[PBE0-D3(BJ)//ωB97X-D3(BJ)] B(CH2)(CH3)2 + CH4 abstraction channel of the gas-phase B(CH3)3 + CH3 reaction (remark: the same calculation in ωB97M-V missed its lab check on activation energies): activation enthalpy at 298 K relative to the separated reactants on the doublet surface = 23.4 kJ mol⁻¹
[ωB97M-V//ωB97X-D3(BJ)] the gas-phase abstraction Si(CH3)3(N(CH3)2) + O → Si(CH2)(CH3)2(N(CH3)2) + OH (remark: this method missed its lab check on activation energies): Δ‡H at 298 K (triplet PES, referenced to separated reactants) = 13.2 kJ mol⁻¹
[PW6B95-D3(BJ)//ωB97X-D3(BJ)] gas-phase conversion of Mo(CH3O)Cl4 to Mo(CH3O)2Cl3 via protonolysis by CH3OH with release of HCl (remark: the same calculation in ωB97M-V missed its lab check on activation energies): activation enthalpy at 298 K relative to the separated reactants on the doublet surface = -11.1 kJ mol⁻¹
[ωB97M-V//ωB97X-D3(BJ)] SnCl3 + GeH3Cl abstraction channel of the gas-phase SnCl4 + GeH3 reaction (remark: this method missed its lab check on activation energies): activation enthalpy at 298 K relative to the separated reactants on the doublet surface = 16.8 kJ mol⁻¹
[PW6B95-D3(BJ)//ωB97X-D3(BJ)] gas-phase conversion of SiCl3F to SiCl2F2 via protonolysis by HF with release of HCl (remark: the same calculation in ωB97M-V missed its lab check on activation energies): enthalpic barrier at 298 K from infinitely separated reactants along the singlet reaction path = 111.2 kJ mol⁻¹
[PW6B95-D3(BJ)//ωB97X-D3(BJ)] the gas-phase ligand exchange TaH(CH3O)4 + SiH4 → TaH2(CH3O)3 + SiH3OCH3 (remark: not checked against measurements; the saddle lies below the separated products): enthalpic barrier at 298 K from infinitely separated reactants along the singlet reaction path = 27.6 kJ mol⁻¹
[CCSD(T)//ωB97X-D3(BJ)] homogeneous gas reaction in which RhCl3 oxidatively adds H2S to afford RhH(SH)Cl3 (remark: the same calculation in ωB97M-V missed its lab check on activation energies; a ground state's spin is unsure; its basis overbinds saddles with such heavy atoms, so the barrier is probably too low): enthalpic barrier at 298 K from infinitely separated reactants along the singlet reaction path = 14.1 kJ mol⁻¹
[r2SCAN-D4//ωB97X-D3(BJ)] gas-phase abstraction pathway from In(CH3)3 + F to In(CH2)(CH3)2 + HF (remark: the same calculation in ωB97M-V missed its lab check on activation energies; the saddle lies below the separated products): activation enthalpy at 298 K relative to the separated reactants on the doublet surface = -194.5 kJ mol⁻¹
[r2SCAN-D4//ωB97X-D3(BJ)] the gas-phase ligand exchange RhH(CO)4 + Ga(CH3)3 → Rh(CH3)(CO)4 + GaH(CH3)2 (remark: not checked against measurements; a far lower saddle may exist): enthalpic barrier at 298 K from infinitely separated reactants along the singlet reaction path = 169.8 kJ mol⁻¹
[r2SCAN-D4//ωB97X-D3(BJ)] gas-phase reaction Ru(dmbd)(CO)2 + Si(CH3)(OSiH3)3 → Ru(Si(OSiH3)3)(dmbd)(CH3)(CO)2, second reactant: a molecular model of a methyl; surface modeled: a low-k organosilicate; dmbd: 2,3-dimethylbutadiene (remark: not checked against measurements; part of the path wasn't followed, so the barrier may be higher): enthalpic barrier at 298 K from infinitely separated reactants along the singlet reaction path = 35.3 kJ mol⁻¹
[PBE0-D3(BJ)//ωB97X-D3(BJ)] gas-phase ligand exchange between CoCl2 and SiH2Cl2 to form CoHCl and SiHCl3 (remark: not checked against measurements; the saddle lies below the separated products): Δ‡H at 298 K (quartet path, vs. separated reactants) = 39.2 kJ mol⁻¹
[r2SCAN-D4//ωB97X-D3(BJ)] gas-phase conversion of Pt(CH3)Cl(CO)2 to PtCl2(CO)2 via protonolysis by HCl with release of CH4 (remark: the same calculation in ωB97M-V missed its lab check on activation energies): enthalpic barrier at 298 K from infinitely separated reactants along the singlet reaction path = 106.8 kJ mol⁻¹